First-principles data

Compound  System  Method  Remark  Result
Si(100)-(2×1), with one Br on each dimer atom  etch step (*Si)2(*SiBr)SiBr + HCl(g) → (*Si)2SiBrCl + *SiHBr (HCl breaking the Si-Si dimer bond), 1.18 nm² cell  rev-vdW-DF2//r²SCAN+rVV10  r2SCAN+rVV10 missed its lab check on barriers  activation energy from the adsorbed state 1.89 eV; transition-state energy minus the sum of the isolated reactant energies 1.71 eV; back-reaction barrier 1.31 eV; overall activation energy (maximum energy increase from any state to any subsequent state) 1.89 eV
pristine copper (111) substrate  Si atom (in CH3Cl2Si; bonded to C and 2 Cl, and to Cu of the surface) of reacted SiMeCl3 (split into CH3Cl2Si (on Cu) and Cl (on Cu)), θ = 1.14 nm⁻²  RPBE ΔSCF on r²SCAN+rVV10 geometries  not checked against measurements; other products may be lower  core-level Si 2p3/2 binding-energy shift (relative to Si bonded to C and 3 Cl in gaseous SiMeCl3, after adding the adsorbate-free surface's work function) -3.46 eV
amorphous indium gallium zinc oxide with an atomic ratio of In:Ga:Zn = 2:1:1  O atom (bonded to 4 In; 3.00 Å from the defect) at an O vacancy holding one H (charge +1; as H on metal; the missing O was bonded to 3 In and 1 Zn; nearest metals In at 1.9 Å, In at 2.5 Å, Zn at 2.6 Å, In at 2.7 Å and In at 3.3 Å)  LAK on r²SCAN geometries  such values missed their lab check; a learned potential made the glass; includes a lasting rearrangement of the glass  ¹⁷O quadrupole coupling constant (C_Q) -2.62 MHz
fourth intermediate in the aqueous cleavage of the Ti-O bond of Ti(OH)2F-OTi(OH)3 (a cluster model of TiO2) by H2O2 (keeping its O-O bond)  3 further explicit waters, etchant at 1 mol/L, a path on which the metal first binds the new group; at this point: with the bond whole and a new group other than water on the metal  ωB97M-V/SMD//B3LYP-D4  -  Wiberg bond index of the Ti–O bond to the leaving group 0.51; IAO-derived charge of the titanium center 1.48 e; leaving O atom charge (IAO) -0.82 e
gas-phase dissociative ionization e⁻ + ZnCl(acac) → ZnCl + acac⁺ (rearranged) + 2 e⁻  acac: acetylacetonato  PBE0-D3(BJ)//ωB97X-D3(BJ)  not checked against measurements  thermodynamic threshold (T = 0 K) 12.40 eV
ring species CH2CH2CH2CH2CH adsorbed on hexagonal-phase MoSi2(10-11) with Si as the outermost layer  -  RPBE//rev-vdW-DF2  the same calculation in rev-vdW-DF2 missed its lab check  formation energy (reference species: CH4(g), H2(g)) 4.65 eV
aqueous reaction in which water, with the aid of H3PO4, breaks the Si-F bond on post-halogen-etch silicon (modeled as the cluster Si(SiH3)3-F)  extra explicit H2O: 3, etchant: 1 mol/L, pathway: direct, no adduct  ωB97M-V/SMD//B3LYP-D4  this method missed its lab check  electronic energy of the reactant complex relative to the isolated reactants -40.7 kJ/mol; electronic energy of the transition state relative to the separated reactants (Si-O forms, Si-F breaks and 4 H transfers) 17.2 kJ/mol; product complex (PC) electronic energy relative to infinitely separated reactants -16.6 kJ/mol
gas-phase reaction Sc(SH)3 → Sc(SH)2 + SH  -  a collision-limit estimate on ωB97M-V//PBE0-D3(BJ)  not checked against measurements  upper limit of log10 k∞ (k∞ in s⁻¹) at 200 °C -23.6; upper limit of log10 k∞ (k∞ in s⁻¹) at 300 °C -16.4; upper limit of log10 k∞ (k∞ in s⁻¹) at 400 °C -11.3